{"formula": "vertical SnS2/MoTe2 heterostructure of monolayers", "xc": "r2SCAN+rVV10 with HSE06 band edges", "remark": "unreliable, as it has next to no gap", "band offset CBM(top layer) − CBM(bottom layer) [eV]": -1.164}
{"formula": "cubic Dy2O3(110)/cubic ZrO2(110) interface", "xc": "r2SCAN+rVV10", "ideal work of separation (W_sep) [J m-2]": 3.28, "closest atomic contact across the interface [Å]": 2.09, "interfacial dipole energy [eV]": -0.95}
{"formula": "vertical HfNCl/ZrNI heterostructure of monolayers", "xc": "r2SCAN+rVV10 with HSE06 band edges", "band offset CBM(top layer) − CBM(bottom layer) [eV]": 0.087}
{"formula": "chalcopyrite MgGeAs2(100)/hexagonal Sc2O2S(0001) interface", "xc": "r2SCAN+rVV10", "ideal work of separation (W_sep) [J m-2]": 0.65, "closest atomic contact across the interface [Å]": 1.91, "interfacial dipole energy [eV]": 0.35}
{"formula": "cubic TiW(100) [bcc (100)]/cubic SrSe(100) interface", "xc": "r2SCAN+rVV10", "closest atomic contact across the interface [Å]": 2.67, "interfacial dipole energy [eV]": 1.52}
{"formula": "NiBi2 on InAlAs2(110)", "xc": "r2SCAN with HSE06 band edges", "remark": "this method failed its lab check", "n-type Schottky barrier [eV]": 0.68, "p-type Schottky barrier [eV]": 0.68}
{"formula": "Y in place of Ti at the interface of TiSi(101) on Si(001)", "case": "1.69×10¹⁴ per cm²", "xc": "r2SCAN", "remark": "another sort of site lies lower; an idealized interface; this method failed its lab check", "electron SBH [eV]": 0.38, "p-type Schottky barrier height [eV]": 0.40}
{"formula": "orthorhombic BaSiO3(001)/hexagonal BN(0001) interface", "xc": "r2SCAN+rVV10", "ideal work of separation (W_sep) [J m-2]": 0.36, "closest atomic contact across the interface [Å]": 2.78, "interfacial dipole energy [eV]": 0.01}